Calculated properties

An ordered monolayer of the amine C10H6F17N (R-NH2 → RNH2*, R = 1H,1H,2H,2H-perfluorodecyl) on bare rutile SnO2(110) was studied in BEEF-vdW on rev-vdW-DF2 geometries (remark: this kind of calculation missed its lab check; sensitive to the slab's thickness), where its most favourable monolayer density in terms of energy per molecule (of 1.86, 2.33 and 3.11) equals 2.33 molecules/nm². interstitial H in amorphous InGaZnO4 (cooled at 3 K/ps) was studied in DFT-HSE06 (remark: a learned potential made the glass; the activation energy is too high, to judge by measurements), where its standard deviation over samples of the barrier to long-range migration out of the deepest site, charge state +1 equals 0.09 eV. an O vacancy near the interface of SiO2 on 4H-SiC, polar (0001)/(000-1) faces (3.5 Å into the amorphous SiO2 from interface 1, the Si face, (0001), of 4H-SiC against SiO2, total charge 0, reaction: Si-Si + HF → Si-F + H-Si) was studied in DFT-HSE06 (remark: one path at one site in one model; only one step of a longer route, starting from an intermediate; not checked against measurements), where its initial-state energy relative to the isolated neutral site and gas-phase HF equals 0.40 eV, its saddle-point energy relative to the neutral site and HF at infinite separation equals 1.23 eV and its energy of the reaction-path end point relative to the neutral site and HF at infinite separation equals -2.15 eV. Within DD-RSH-CAM, Re on Hf's site in monoclinic HfO2 (space group P21/c) is found to have a nearest-neighbour Re–O distance, charge state -4 of 2.01 Å and a Re off-site displacement, q = -4 of 0.55 Å. Within HSE06-D3(BJ)//r2SCAN+rVV10, the ligand transfer F* + CCl4 → Cl* + CFCl3, which hands Cl to a top Al atom (originally bonded to 4 F and 2 O) on amorphous-phase AlOF (1.39 nm² cell) (remark: r2SCAN+rVV10 missed its lab check on barriers; a higher saddle may lie on the way; one site of one small amorphous model; the starting site has a lower form) is found to have an E_a from the adsorbed state of 1.36 eV, an energy of the TS referenced to the separated reactants of 0.79 eV and a reverse activation barrier relative to the adsorbed products of 0.15 eV. Within RPBE//rev-vdW-DF2, AlH2(dmap) adsorbed on Al/Cu-terminated η2-CuAl(001) (axes b < c < a) (dmap: 1-dimethylamino-2-propoxide) (remark: the same calculation in rev-vdW-DF2 missed its lab check on binding energies) is found to have a free energy of adsorption with harmonic vibrational contributions at 200 °C and 10 Pa of 0.08 eV, a free energy of adsorption with harmonic vibrational contributions at 300 °C and 10 Pa of 0.38 eV and a free energy of adsorption with harmonic vibrational contributions at 400 °C and 10 Pa of 0.68 eV. B_i migration in orthorhombic Ni2Si (space group Pnma) (at the highest saddle for diffusion within the (100) plane, B next to 4 Ni and 2 Si) was studied in DFT-r2SCAN, where its QTAIM atomic charge q(B) equals -0.68 e and its boron atomic volume V from Bader partitioning equals 8.1 Å3. A substitutional strontium impurity at the antimony site in tellurantimony (Sb2Te3) was studied in DFT-HSE06, where its nearest-neighbour Sr–Te distance, charge state -1 equals 3.24 Å and its Sr off-site displacement, q = -1 equals 0.02 Å. Within PBEsol on HSE06 geometries, the complex formed by a gold substitutional and an iron interstitial in c-Si (charge +1, spin 1, about Cs symmetry, nucleus: Si with 4 Si at 2.34 to 2.36 Å, 5.93 Å from the atom with the most spin) (remark: another electronic state than HSE06's; may be spin-contaminated) is found to have an atomic spin population (Voronoi partitioning) of -0.014 electrons. Within DFT-r2SCAN, a near-interface N dangling bond with two Si back bonds for Si3N4 on polar-oriented Al0.25Ga0.75N (2.4 Å into the amorphous Si3N4 from interface 2, the N face, (000-1), of Al0.25Ga0.75N against Si3N4, total charge 0, reaction: N-H + H′2 → N-H′ + HH′) (remark: one path at one site in one model; an end point may not be fully relaxed; more than one step, with one saddle converged; not checked against measurements) is found to have a forward barrier height of 1.16 eV. Within DFT-r2SCAN, a Ga atom (bonded to 4 O; 2.97 Å from the defect) at an O vacancy (charge 0; the missing O was bonded to 1 Ga and 3 Zn; nearest metals Zn at 1.6 Å, Ga at 1.6 Å, Zn at 1.8 Å, Ga at 3.0 Å and Zn at 3.0 Å) in non-crystalline Ga-Zn oxide of metal composition Ga:Zn = 1:1 (remark: such values missed their lab check; a learned potential made the glass) is found to have a C_Q(⁷¹Ga) of 20.4 MHz and an EFG asymmetry parameter η of 0.29. oxygen vacancy in amorphous Ga–Zn–O (Ga:Zn = 1:5) (28 sampled sites that can trap electrons, Fermi level at the conduction band minimum) was studied in DFT-r2SCAN (remark: a learned potential made the glass; not checked against measurements), where its fraction of sites for which q = 0 is the stable charge state equals 54 % and its fraction of sites for which q = +2 is the stable charge state equals 46 %. Interstitial B in VSi2 (space group P6222) (most stable site, B next to 4 Si and 4 V, B taken from B2H6 with release of H2) was studied in PBEsol on rescaled r2SCAN geometries (remark: not checked against measurements), where its heat of solution without zero-point correction equals 1.39 eV and its solution energy E_sol with r²SCAN ZPE equals 1.08 eV. an anatase cell of 8 TiO2 units with Zn occupying 1 of the Ti sites and 1 of the interstitial sites (lowest arrangement found, stress-free) was studied in HSE06 on r2SCAN+rVV10 geometries (remark: the same calculation in r2SCAN+rVV10 missed its lab check; functionals give different forms of the rutile cell; these methods wrongly put other TiO2 phases below rutile), where its energy difference ΔE relative to the rutile structure equals -72.7 meV per formula unit. Si–N bond cleavage in Si(CH3)(OH)2-NHSiH3 (a cluster model of SiCN) by aqueous F⁻ in the presence of NH4⁺ (3 further explicit waters, etchant at 1 mol/L, its parts already together, associative path) was studied in ωB97M-V/C-PCM//B3LYP-D4 (remark: this method missed its lab check), where its relative free energy of the product complex (PC) at 25 °C, with the sum of the isolated reactants set to zero equals -6.3 kJ/mol. An O atom (neighbours Ga at 1.89 Å (which has 4 O), Ga at 1.93 Å (4 O), Ga at 1.94 Å (4 O); 2.34 Å from the defect) at an O vacancy (charge 0; the missing O was bonded to 2 In and 2 Ga; nearest metals In at 2.0 Å, Ga at 2.0 Å, Ga at 2.4 Å, In at 2.9 Å and In at 3.4 Å) in non-crystalline In-Ga oxide of metal composition In:Ga = 1:1 (1 eV broadening, energy scale calibrated to ZnO's measured peak) was studied in LAK with a full core hole on r2SCAN geometries (remark: not checked against measurements; a learned potential made the glass), where its cross section at the 1st of 3 maxima in the O K-edge NEXAFS spectrum equals 1.19 Mb, its O K-edge XAS intensity at the top of peak 2 of 3 (as a cross section) equals 0.78 Mb and its O K-edge XAS peak height (absolute cross section, 3rd of 3 peaks) equals 0.43 Mb. Within DFT-PBEsol, the band of the antisymmetric deformation of CH3 bonded to N (the lower in wavenumber of 2 such; 2 modes per cell) at the reacting site before the step NMe2* + H* → HNMe2 (earlier: HNMe2 dissociates at a bond to H) on Ru(0001) (clean) (1.0 nm² cell) (remark: not checked against measurements) is found to have a surface-normal component of the infrared intensity per cell of 0.0 km/mol. The reaction Ge-H* + SiH2(NEt2)2 → Ge-NEt2* + SiH3(NEt2) (ligand's swap with surface hydrogen) on Ge(100)-(2×1) with H-Ge-Ge-H surface dimers (1.28 nm² cell) was studied in r2SCAN+rVV10, where its Ge-N bond length of the newly formed bond in the product equals 1.83 Å. The etch step SOCl2(g) → Cl (on 1 Si) + SOCl (on 1 N and 1 Si) (SOCl2 breaking its S-Cl bond) on uncovered (0001) surface of beta-phase Si3N4 (1.50 nm² cell) was studied in HSE06-D3(BJ)//r2SCAN+rVV10 (remark: a lower product lies off this path; the surface is metastable, as it has a lower form), where its computed electronic gap of the thin slab model with surface-bound products, counting surface states equals 2.58 eV. Within HSE06 on r2SCAN geometries, an O atom (bonded to 2 In and 2 Ga; 3.91 Å from the defect) at interstitial H (charge +1; as a hydroxyl; nearest metals Ga at 2.4 Å, Ga at 2.4 Å, Ga at 2.4 Å, In at 2.8 Å and In at 2.9 Å) in amorphous In-Ga oxide (In:Ga = 2:1) (remark: such values missed their lab check; a learned potential made the glass) is found to have a NQCC C_Q for ¹⁷O of 3.26 MHz. Within r2SCAN+rVV10, the band of the symmetric C-H stretch of CH3 bonded to O (2 modes per cell) at the reacting site after the step O-H* + SiPh(OMe)3 → O-SiPh(OMe)2* + MeOH on hydroxylated α-Al2O3(0001) with a bridging OH density of 15.3 nm⁻² (1.4 nm² cell) (remark: such values missed their lab check in r2SCAN+rVV10; the product may have lower forms) is found to have an ω_harm (lowest mode of the band) of 2986 cm⁻¹, a highest harmonic frequency in the band of 3001 cm⁻¹, a harmonic frequency ω seen with the IR field perpendicular to the surface plane of 2993 cm⁻¹ and a ν̃_harm for in-plane polarised light of 3000 cm⁻¹. Within rev-vdW-DF2 on r2SCAN+rVV10 geometries, the reaction Nb-O + CH3OH → Nb-OCH3 + H-O of one molecule with one Nb-O bond in amorphous phase of Nb2O5 (at one 3.39 Å bond picked for a low transition state, with the attacked Nb bonded to 5 O, and the leaving O to 2 Nb at angles of 113° and 134° to the bond) (remark: the same calculation in r2SCAN+rVV10 missed its lab check on reaction energies; a learned potential made the glass; other bonds change too; the search is unsure in glasses with a metal; the attacked bond doesn't fully break; counted from a lower form of the glass) is found to have an energy of reaction from the separated gas molecule and glass, negative when energetically favored of -0.51 eV. Within DFT-PBEsol, a lone Mn ad-atom on Nb(100) (remark: the same calculation in r2SCAN+rVV10 missed its lab check on barriers; functionals disagree on its spin) is found to have a hopping barrier along the easiest diffusion direction of 1.115 eV and an E_a (exchange mechanism, adatom with surface atom) of 1.600 eV. Mn on B's site in BN (space group F-43m) (charge 0, spin 2, about D2d symmetry, nucleus: N with 3 B at 1.50 to 1.54 Å and 1 Mn at 1.81 Å, 1.81 Å from the atom with the most spin, mean of 4 alike) was studied in DD-PBE0 on HSE06 geometries (remark: the ground state is unsure), where its isotropic part of the nitrogen-14 hyperfine tensor equals -0.52 MHz, its ¹⁴N dipolar HFCC A_dip (A∥ = A_iso + 2A_dip) equals 0.79 MHz, its ¹⁴N nuclear quadrupole coupling constant equals -1.67 MHz and its atomic spin population (Voronoi partitioning) equals 0.057 electrons. Within TASK, a Si vacancy near the SiO2/Si(111) interface (0.7 Å into the Si from interface 2, at a site bonded to 1 O + 3 Si) (remark: one site in one model; one charge is only metastable; a nearby site is lower; a lower state of another sort isn't counted; the defect moves or rebonds away from this site; the same calculation in HSE06 missed its lab check) is found to have a thermodynamic charge-state transition energy (+2/+1) from the top of the silicon valence band of -1.22 eV. an extra Ni atom in organosilicate glass (SiCOH) with CH2 as a quarter of its bridges (charge 0, mean over cells' lowest sites) was studied in DD-PBE0 on r2SCAN geometries (remark: not checked against measurements; the glass is a bond-switching model), where its solution energy relative to a free Ni atom equals 0.06 eV. An O atom (bonded to C and Ti) of intact adsorbed Ti(OiPr)4 on Ir(111) (clean surface) (coverage 0.63 per nm²) was studied in RPBE ΔSCF on r2SCAN+rVV10 geometries (remark: its lab check passed, but had no case like this; a charge-transfer final state, so the main line may lie higher), where its E_B(O 1s) (E_F = 0, calibrated to one experimental line) equals 531.29 eV. the aqueous reaction [Sc(H2O)7]3+ + C6H5O73- ⇄ [Sc(C6H5O7)(H2O)4] + 3 H2O (ligand, in any protonation state: citrate) was studied in ωB97M-V/C-PCM//B3LYP-D4 with no outer waters (remark: the same calculation in ωB97M-V/SMD missed its lab check), where its decadic logarithm of the complexation constant at 25 °C equals 50.0. Within DFT-HSE06, In substituting for Si near the a-SiO2/a-InGaZnO4 interface (5.5 Å into the amorphous SiO2 from interface 1, at a site bonded to 4 O) (remark: one site in one model; involves a charge at which the stack's own anions bond to each other; this method missed its lab check) is found to have an effective Hubbard correlation energy U of the defect at charge 0 of 0.22 eV. the chlorine-on-oxygen substitutional defect in amorphous indium-gallium-zinc oxide (In:Ga:Zn molar ratio of 1:1:4) (at an O site originally bonded to Zn at 1.97 Å, Zn at 1.97 Å, In at 2.08 Å, In at 2.48 Å) was studied in DFT-HSE06 (remark: a learned potential made the glass; not checked against measurements; one site in one model; includes a lasting rearrangement of the glass), where its Fermi level, counted upwards from the conduction band minimum, at which the ion takes two electrons and parts into a neutral O vacancy and a distant ion (charge +1) equals 0.34 eV. the gas-phase ion-pair formation e⁻ + SiH3(NMe2) → SiH3⁻ + NMe2⁺ (rearranged) + e⁻ was studied in CCSD(T)//ωB97X-D3(BJ) (remark: not checked against measurements), where its 0 K thermochemical limit for the reaction equals 8.19 eV. Within harmonic transition-state theory on RPBE//rev-vdW-DF2, SiH2Cl2* dissociation to SiH2Cl* and Cl* on the Ni/Si-terminated NiSi(111) surface at a preadsorbed CO coverage of 8.6 nm⁻² (1.16 nm² cell) (remark: the barrier may be too high, as the path starts above the reactants' lowest state; the layer rearranges into a higher form than its reference, and a lower one may exist) is found to have a log10 of the probability of reaction per impinging gas molecule at 300 °C, provided the layer does not block it of -42.6.